* Mo/Mo via interface, bcc (001) on both sides, with 6.7 F atoms/nm² at the interface, listed from the bottom up, close-packed rows parallel: PBEsol + Landauer transport (remark: the same calculation in r2SCAN missed its lab check on sharp joins of pure metals; an idealized interface) specific resistance 1.11 fΩ m², mean electron reflection probability 58.6 %, Landauer conductance per area 0.5277 ×10¹⁵ S/m²
* (100) surface of Si0.5Ge0.5 in the 2×1 reconstruction with one F at each end of every dimer, etch step (*GeF)(*Si)2SiF + HF(g) → (*Si)2SiF2 + *GeHF (HF breaking the Si-Ge dimer bond), at the Si that starts bonded to F at 1.60, Si at 2.35, Si at 2.36 and Ge at 2.47 Å, whose 2.47 Å bond breaks, 1.22 nm² cell: HSE06-D3(BJ)//r²SCAN+rVV10 (remark: not checked against measurements; one random arrangement of the alloy) adsorption energy before reaction (negative if bound) -0.48 eV
* amorphous indium gallium zinc oxide with an atomic ratio of In:Ga:Zn = 2:3:1, O atom (neighbours Ga at 1.82 Å (which has 4 O), Ga at 1.86 Å (4 O), Ga at 2.03 Å (4 O); 2.49 Å from the defect) at an O vacancy holding two H (charge 0; as two H on metals; the missing O was bonded to 1 In, 2 Ga and 1 Zn; nearest metals Ga at 2.0 Å, Ga at 2.2 Å, In at 2.3 Å, Zn at 2.8 Å and Ga at 3.4 Å): HSE06 on r²SCAN geometries (remark: such values missed their lab check; a learned potential made the glass; the sign means little, as η is near 1) quadrupole coupling C_Q of ¹⁷O 5.93 MHz, field-gradient asymmetry η 0.91
* CFO adsorbed on Ru(0001) precovered with 9.8 O per nm², 1.02 nm² cell: r²SCAN+rVV10//rev-vdW-DF2 (remark: the same calculation in rev-vdW-DF2 missed its lab check on clean surfaces) formation energy (against H2O(g), CH4(g), HF(g) and H2(g)) 2.00 eV
* H-terminated Ge(111) (one H per top Ge) with 7.2 O per nm² adsorbed, reaction H2O(g) → O(surface) + H2(g), 1.25 nm² cell: r²SCAN+rVV10 (remark: this method missed its lab check on metals) mean reaction energy (from zero up to this coverage) -0.10 eV
* zinc-blende GaP (F-43m), Cd on Ga's site next to O on P's site, charge -1, spin 1/2, about C3v symmetry: PBEsol on HSE06 geometries (remark: this charge is never the stable one; probably depends on the cell's size) net spin on all the Cd atoms 0.05 electrons, net spin on all the Ga atoms 0.49 electrons, net spin on all the O atoms 0.09 electrons, net spin on all the P atoms 0.38 electrons
* baddeleyite-type HfO2, defect pair of Hf-site W and Hf-site Ca, in its lowest form at each charge: HSE06 hybrid DFT (remark: not checked against measurements) lowest principal value of the elastic dipole (positive if it expands the crystal) (charge 0) -0.1 eV, middle principal value of the elastic dipole (positive if it expands the crystal) (charge 0) 3.3 eV, highest principal value of the elastic dipole (positive if it expands the crystal) (charge 0) 4.4 eV
* amorphous oxide of In and Zn in the atomic ratio 2:1, O atom (bonded to 3 In at 2.04 to 2.12 Å), defect-free, quenched sample 6: HSE06 on r²SCAN geometries (remark: such values missed their lab check; a learned potential made the glass) quadrupole coupling C_Q of ¹⁷O 5.42 MHz
* hexagonal GaN, defect pair of a Ga-site vacancy and Ga-site Zn, charge -1, spin 3/2, about C1 symmetry, nucleus: N with 3 Ga at 1.93 Å, 3.54 Å from the atom with the most spin: DD-PBE0 on HSE06 geometries isotropic ¹⁴N hyperfine coupling a 10.9 MHz, axial ¹⁴N hyperfine coupling b (A∥ = a + 2b) 11.7 MHz, quadrupole coupling eQVzz/h of ¹⁴N 3.59 MHz, net spin on the atom (in its Voronoi cell) 0.767 electrons
* CH2CH2OH(ad) on an Ir(111) slab preloaded with 3.1 acac ligands per nm², 1.61 nm² cell, acac: acetylacetonate: optB88-vdW//rev-vdW-DF2 (remark: the same calculation in rev-vdW-DF2 missed its lab check on clean surfaces; the layer rearranges into a lower form than its reference; the layer has a lower arrangement that the search missed; the search may have missed a lower arrangement of the layer) formation energy (against CH4(g), H2O(g) and H2(g)) 1.87 eV
* hexagonal molybdenum carbide MoC (#187), Os solute, rich limits set by the pure elements or spontaneous vacancies, ignoring other compounds: RPBE on r²SCAN geometries (remark: the same calculation in r2SCAN missed its lab check; this route is in doubt) equilibrium activation energy of diffusion by C vacancies, from its most stable site (Mo-rich) 9.14 eV, equilibrium activation energy of diffusion by C vacancies, from its most stable site (C-rich) 10.25 eV
* near-interface oxygen vacancy in a-La2O3/a-SiO2, 0.5 Å into the amorphous La2O3 from interface 1, at a site bonded to 2 La + 1 Si: r2SCAN meta-GGA (remark: one site in one model; not converged with the cell's size; the same calculation in HSE06 missed its lab check) transition level above valence band of amorphous La2O3 (+1/0) 1.59 eV
* zinc-blende ZnSe (F-43m), vacancy of Se next to interstitial H, charge -1, C2v symmetry: RPBE at r²SCAN's lattice (remark: the cell may be too small) mean distance from H to 2 Zn neighbours (for the defect's H, 64-site cell, one k-point) 1.710 Å
* hexagonal BN, B-site Si, net spin 0 μB at charge +1 and 1 μB at charge 0: DD-r²SCAN (remark: one vibration describes it poorly; the carrier changes its orbital on the way; from an extrapolated curve; such barriers missed their lab check, and real ones can be far lower) Marcus capture barrier (electron capture at charge +1) 0.02 eV
* a bilayer of GaSe-type Ga2SSe (S-Ga-Ga-Se from the bottom) on GaS in AbbA AbbA stacking, sites lettered from the bottom, anions in capitals, strained to a common lattice: rev-vdW-DF2 (remark: not checked against measurements) electrostatic potential step (vacuum above minus below) 249.1 mV
* reaction CH2CH* → CH2* + CH* on tetragonal MoSi2(110): non-spin-polarized r²SCAN+rVV10//rev-vdW-DF2 (remark: the same calculation in rev-vdW-DF2 missed its lab check; these minima needn't be the lowest) forward barrier from the local minimum just before the transition state 0.703 eV, reverse barrier from the local minimum just after the transition state 1.449 eV
* hydroxylated α-cristobalite SiO2(101) (single silanols, 4.9 OH/nm²), surface O atom (bonded to Si, and to Sb of the adsorbate; 0.3 Å below the adsorbate-free surface's top heavy atom) beside the adsorbed product of the step O-SbCl2* + Te(SiMe3)2 → O-SbCl(Te(SiMe3))* + SiMe3Cl (earlier: SbCl3 binds at O-H and loses Cl as HCl), coverage 0.61 per nm²: r²SCAN on r²SCAN+rVV10 geometries (remark: the product may have lower forms; less sure, as electrons probably drifted into a level that the hole pulls down) Bader charge of O (with the core hole, counting its charge) -0.86 e
* Li_i in amorphous GeS2, charge +1, mean over cells: r²SCAN+rVV10 on r²SCAN geometries (remark: not checked against measurements; a learned potential made the glass; the guest binds to a flaw of the glass in some cells) barrier to migrate 10 Å from its lowest site 0.37 eV
* hafnium zirconium oxide HfZrO4 (#7), Hf-site Mn, polar orthorhombic phase, Hf and Zr in alternate (001) planes, charge +1, spin 2, about C1 symmetry, nucleus: Mn with 6 O at 1.87 to 1.99 Å, part of the defect and with the most spin: DD-PBE0 on HSE06 geometries (remark: a state with opposed spins is lower; the ground state is unsure) net spin on the atom (in its Voronoi cell) 2.934 electrons
* the gas-phase abstraction Al(N(CH3)2)3 + H → Al(CH3NCH2)(N(CH3)2)2 + H2: transition-state theory with Eckart tunneling on ωB97M-V//ωB97X-D3(BJ) log10 of the rate constant in cm³ molecule⁻¹ s⁻¹ (100 °C, high-pressure limit) -11.9, log10 of the rate constant in cm³ molecule⁻¹ s⁻¹ (200 °C, high-pressure limit) -11.6, log10 of the rate constant in cm³ molecule⁻¹ s⁻¹ (300 °C, high-pressure limit) -11.3, log10 of the rate constant in cm³ molecule⁻¹ s⁻¹ (400 °C, high-pressure limit) -11.0
* initially bare W(110), then modified (added F: 14.2 per nm²), recoil ejection of F from the surface, kick along the outward normal to the F atom, which has 2 F-W bonds to the surface and is outermost, 0.85 nm² cell at 0 K: r2SCAN meta-GGA mean length of its F-W bonds to the surface (before the kick) 2.09 Å, Bader charge of the kicked F (before the kick) -0.63 e, mean Bader charge of the W bonded to it (before the kick) 0.63 e
* interstitial H near the interface of SiO2 on Si(001) under 1.5% biaxial tension, 1.2 Å into the amorphous SiO2 from interface 1, bonded to 1 Si at charge +1, bonded to 1 H at charge -1, Fermi level at the VBM of Si, against H2 molecules: r2SCAN meta-GGA (remark: one site in one model; its rebonding leaves an atom further out short of a bond; the H stays a proton, with its electrons on the stack's own atoms; not checked against measurements) formation energy (charge 0) 1.15 eV
* clean (111) surface of platinum, N atom (in H3N2; bonded to H and N, and to 2 Pt of the surface) of the adsorbed product of the step N2H4 → NHNH2* + H* (N2H4 dissociates at a bond to H), coverage 0.94 per nm²: r²SCAN+rVV10 (remark: the program warned about the relaxation's electronic state; the product may have lower forms) bond length N-H 1.02 Å, bond length N-N 1.44 Å, bond length N-Pt (to the surface) 2.08 Å, height above the adsorbate-free surface's top heavy atom 1.5 Å
* zinc blende InP, C interstitial, neutral, 2 unpaired electrons: PBEsol (partly with r²SCAN force constants) + T-matrix and Boltzmann transport (remark: the same calculation in r2SCAN missed its lab check; leaves out scattering by the defect's spin or reorientation) lattice thermal conductivity at 300 K (1e17 defects/cm³) 50.8 W/(m K), lattice thermal conductivity at 300 K (1e18 defects/cm³) 47.9 W/(m K), lattice thermal conductivity at 300 K (1e19 defects/cm³) 35.7 W/(m K), lattice thermal conductivity at 300 K (1e20 defects/cm³) 19.3 W/(m K), lattice thermal conductivity at 300 K (1e21 defects/cm³) 8.48 W/(m K)